Simulation summary

According to HSE06, Pt3Cu (R-3m) (remark: doubtful: it includes the strain energy of another functional's geometry) has a formation energy of -0.11 eV atom⁻¹.